{"formula": "Hf4Ta3MoNb4", "sg": "I4mm", "xc": "TM", "remark": "doubtful: it includes the strain energy of another functional's geometry", "E_mix (ref. HfTaNb and HfMoNb, both P4/nmm) [meV/atom]": 9.618}